{"formula": "hafnium monohydride", "sg": "R3m", "xc": "r2SCAN", "√⟨v_F²⟩ [10⁵ m/s]": 4.10, "middle plasma frequency divided by the lowest": 3.2}
{"formula": "Nb4CuSn2B", "sg": "I4/mcm", "xc": "r2SCAN", "√⟨v_F²⟩ [10⁵ m/s]": 3.28}